| compound | symmetry | system | functional | remark | result |
|---|---|---|---|---|---|
| La2SbO2 | I4/mmm | - | DFT-PBEsol | - | volume 22.2 Å³/atom |
| ZnGa2Te4 | R-3m | - | HSE06+D3(BJ) | - | formation energy -0.34 eV/atom |
| MgCdGa4O8 | F-43m | - | PET-MAD-S 1.6 (machine-learned potential) | without LO-TO splitting | highest zone-center phonon frequency 747 cm-1 |
| δ-Pd2Al3 | P-3m1 | (11-20) plane strained biaxially by +2% | LDA (VWN) | - | density of states within about 0.2 eV of the Fermi level 0.240 states/eV per atom |